First-principles data

methylated amorphous SiO2 with 2.8 × 10¹⁴ Si-CH3/cm² and 1.4 × 10¹⁴ OH/cm² (SiOCH model), reaction O-H* + CoCp(CO)2 → O-Co(CO)2* + CpH (CoCp(CO)2 = dicarbonyl(cyclopentadienyl)cobalt) at a full inhibitor layer of bis(dimethylamino)dimethylsilane (bound by SiMe2(NMe2)2 + H* → SiC4H12N* + C2H7N; 0.7 per nm²), 1.45 nm² surface unit cell, gas-phase pressure of 10 Pa | transition-state theory on HSE06-D3(BJ)//r2SCAN+rVV10 (remark: not checked against measurements; one patch of a glass that a learned potential made; the slab may have a lower form; with estimated vibrations) | log10 of the rate constant of the reaction from the adsorbed state in s⁻¹ (250 °C) -7.1
the gas-phase reaction Mg(triaz)2 → Mg(triaz) + triaz, triaz: 1,3-diisopropyltriazenido | PBE0-D3(BJ) (remark: not checked against measurements) | bond dissociation enthalpy at 298 K 403.5 kJ/mol | reaction entropy at 298 K and 1 bar 210 J/(mol K)